Calculated properties

r2SCAN+rVV10 gives Sn-119 Moessbauer spectrometry of rubidium tin sulfide (RbSnS3) (P-1, triclinic) an isomer shift against CaSnO3 or SnO2 (Sn) of 1.23 mm/s, a quadrupole splitting (Sn) of 0.45 mm/s, a field gradient Vzz (Sn) of -5.34 ×10²¹ V/m² and a field gradient's asymmetry (Sn) of 0.33.
r2SCAN+rVV10 gives Sn-119 Moessbauer spectrometry of potassium zinc tin selenide (K2ZnSnSe4) (I-42m, tetragonal) an isomer shift against CaSnO3 or SnO2 (Sn) of 1.56 mm/s, a quadrupole splitting (Sn) of 0.30 mm/s, a field gradient Vzz (Sn) of -3.65 ×10²¹ V/m² and a field gradient's asymmetry (Sn) of 0.00.
r2SCAN+rVV10 gives the 119Sn Mössbauer spectrum of RbKSnSe3 (P-1) an isomer shift against CaSnO3 or SnO2 (Sn) of 1.51 mm/s, a quadrupole splitting (Sn) of 1.14 mm/s, a field gradient Vzz (Sn) of 12.0 ×10²¹ V/m² and a field gradient's asymmetry (Sn) of 0.98.
r2SCAN gives Sn-119 Moessbauer spectrometry of Li2Mg2PdCuSn2 (P-4m2, tetragonal) an isomer shift against CaSnO3 or SnO2 (Sn) of 1.62 mm/s, a quadrupole splitting (Sn) of -0.18 mm/s, a field gradient Vzz (Sn) of 2.00 ×10²¹ V/m² and a field gradient's asymmetry (Sn) of 0.62.
r2SCAN gives Sn-119 Moessbauer spectrometry of La-Y-In-Sn compound LaYInSn (Amm2, orthorhombic) an isomer shift against CaSnO3 or SnO2 (Sn) of 1.83 mm/s, a quadrupole splitting (Sn) of 0.74 mm/s, a field gradient Vzz (Sn) of -8.24 ×10²¹ V/m² and a field gradient's asymmetry (Sn) of 0.74.
r2SCAN+rVV10 gives Sn-119 Moessbauer spectrometry of barium tin antimonide (BaSnSb) (P-6m2, hexagonal) an isomer shift against CaSnO3 or SnO2 (Sn) of 2.65 mm/s, a quadrupole splitting (Sn) of 1.30 mm/s, a field gradient Vzz (Sn) of -15.7 ×10²¹ V/m² and a field gradient's asymmetry (Sn) of 0.00.
r2SCAN gives Sn-119 Moessbauer spectrometry of scandium tin selenide (Sc5Sn3Se) (P6_3/mcm, hexagonal) an isomer shift against CaSnO3 or SnO2 (Sn) of 1.82 mm/s, a quadrupole splitting (Sn) of -1.02 mm/s, a field gradient Vzz (Sn) of 12.3 ×10²¹ V/m² and a field gradient's asymmetry (Sn) of 0.06.
r2SCAN predicts that Sn-119 Moessbauer spectrometry of La-Ni-Sn compound LaNi2Sn (Pnma, orthorhombic) has an isomer shift against CaSnO3 or SnO2 (Sn) of 1.53 mm/s, a quadrupole splitting (Sn) of -1.00 mm/s, a field gradient Vzz (Sn) of 11.8 ×10²¹ V/m² and a field gradient's asymmetry (Sn) of 0.35.